DFT results

B3LYP run on Ba₂EuSbO₆ [Fm3̄m] finished: spin magnetic moment of Eu = 5.87 μB
revPBE run on EuMnO3 [Pnma] finished: spin magnetic moment of Eu = 6.27 μB, spin magnetic moment of Mn = 2.88 μB
r2SCANh run on monoclinic EuPO₄ finished: spin magnetic moment of Eu = 5.95 μB
revPBE run on EuIrGe₃ [I4mm] finished: spin magnetic moment of Eu = 6.72 μB
vdW-DF-cx run on rock-salt EuS [Fm-3m] finished: spin magnetic moment of Eu = 6.67 μB
HSE06 hybrid DFT run on EuCdGeSe4 [Ama2] finished: spin magnetic moment of Eu = 6.94 μB
PBE0 run on Eu2O2(SO4) [C2/c] finished: spin magnetic moment of Eu = 5.88 μB, spin magnetic moment of O = 0.05 μB
PBE+D3 run on EuSe2 [I4/mcm] finished: spin magnetic moment of Eu = 6.68 μB
HSE06+D3 run on EuIn₂As₂ [P6₃/mmc] finished: spin magnetic moment of Eu = 6.91 μB
r2SCAN meta-GGA run on EuCdGeS₄ [Ama2] finished: spin magnetic moment of Eu = 6.78 μB
LAK run on cubic EuF₂ finished: spin magnetic moment of Eu = 6.81 μB
r2SCAN0 run on EuB₆ [Pm3̄m] finished: spin magnetic moment of Eu = 6.90 μB
r2SCAN0 run on EuVO4 [I41/amd] finished: spin magnetic moment of Eu = 5.92 μB
r2SCANh run on Eu₃In₂P₄ [Pnnm] finished: spin magnetic moment of Eu = 6.88 μB
DFT (PBEsol) run on EuOs₄Sb₁₂ [Im3̄] finished: spin magnetic moment of Eu = 6.78 μB, spin magnetic moment of Os = 0.07 μB
DFT-LDA run on LiEuPSe4 [Ama2] finished: spin magnetic moment of Eu = 6.70 μB
AM05 run on KEuSiS₄ [P2₁] finished: spin magnetic moment of Eu = 6.36 μB
DFT (PBE) run on orthorhombic EuF₃ finished: spin magnetic moment of Eu = 5.95 μB
revPBE+D3 run on EuZn₂P₂ [P3̄m1] finished: spin magnetic moment of Eu = 6.68 μB
B3LYP run on EuO [Fm3̄m] finished: spin magnetic moment of Eu = 6.78 μB [measured: ordered moment 6.9 μB (rock salt, for Eu)]
vdW-DF2 run on Eu [Im3̄m] finished: spin magnetic moment of Eu = 7.03 μB [measured: Eu (phase not stated): ordered moment 5.9 μB (for Eu, 4.2 K, neutron diffraction)]